bare W(110), reaction C5H14NSi* + H2 → SiMe3(NMe2) + H* at a full inhibitor layer of (dimethylamino)trimethylsilane (bound by SiMe3(NMe2) → SiC5H14N* + ½ H2; 2.0 per nm²), 1.48 nm² cell, gas at 10 Pa | transition-state theory on rev-vdW-DF2//r2SCAN+rVV10 (remark: r2SCAN+rVV10 missed its lab check on layers' densities and losses; the loss may only thin the layer; the saddle may be that of another motion) | log10 of the net rate per site in s⁻¹, ignoring competing reactions (150 °C): -3.8 | log10 of the net rate per site in s⁻¹, ignoring competing reactions (250 °C): -0.6 | log10 of the net rate per site in s⁻¹, ignoring competing reactions (350 °C): 0.9 | log10 of the net rate per site in s⁻¹, ignoring competing reactions (450 °C): 1.3
monoclinic HfO$_2$(001) after amination to coverages of 3.8 nm⁻² bridging NH$_2$ and 3.8 nm⁻² bridging OH, reaction O-H* + HfCl4 → O-HfCl3* + HCl at a full inhibitor layer of aniline (bound by aniline + NH2* → C6H6N* + NH3; 3.8 per nm²), less one molecule per cell,, 1.06 nm² surface unit cell, gas-phase pressure of 10 Pa | transition-state theory on rev-vdW-DF2//r2SCAN+rVV10 (remark: not checked against measurements; from a constrained structure, not a true saddle; the products lie above the transition state; the slab has a lower form; with estimated vibrations) | log10 of the net rate per site in s⁻¹, ignoring competing reactions (150 °C): 2.4 | log10 of the net rate per site in s⁻¹, ignoring competing reactions (250 °C): 3.9 | log10 of the net rate per site in s⁻¹, ignoring competing reactions (350 °C): 3.7